* ZnWN2 (No. 160): r²SCAN+rVV10 magnetic moment 0.0 μB per atom
* ZrBr2 (Pmn21): r²SCAN+rVV10 magnetic moment 0.0 μB per atom
* Cu3VTe3Se (No. 160): r²SCAN magnetic moment 0.0 μB per atom
* NaAs4O6Br (C2/m): r²SCAN+rVV10 magnetic moment 0.0 μB per atom
* Tl4HgTe3 (I4/mcm): r²SCAN+rVV10 magnetic moment 0.0 μB per atom
* Sc4RuCu (No. 97): PBE magnetic moment 0.0 μB per atom
* RbBiTi2O6 (No. 38): LDA magnetic moment 0.0 μB per atom
* LaPtAu (No. 62): PBEsol magnetic moment 0.0 μB per atom